DFT results

crystal & symmetry & functional & result \\
\hline
LaYB₁₂ & P4/mmm, tetragonal & r2SCAN & bulk modulus 180 GPa \\
ScGaAl₂S₆ & C2/c, monoclinic & r2SCAN & mean Bader charge (Sc) 1.90 e; mean Bader charge (Ga) 1.43 e; mean Bader charge (Al) 2.35 e; mean Bader charge (S) -1.34 e \\